Crystal	Symmetry	System	Functional	Result
ordered Ba0.5Sr0.5HfO3	Fm-3m	-	DFT-PBE	incompressibility 161 GPa
cubic LaOF(110) surface	F-43m	6.1 Å thick film	HSE06@PBE	IP 5.64 eV